DFT results

According to SevenNet-0 (machine-learned potential), Y$_3$Pd$_2$Mg [P4/mmm] (remark: without LO-TO splitting) has a highest Γ-point phonon frequency of 183 cm^-1.